First-principles data

[Au(CH3N5)2(OH)2]+ in water, square planar, singlet, ligand bound by 2 ring N, protonated at ring N ×2; ligand, in any protonation state: 5-aminotetrazolate; ωB97M-V/SMD//B3LYP-D4 with no outer waters; Au–ligand Wiberg bond order (ring N donor) 0.37; Au–OH Wiberg bond index 0.49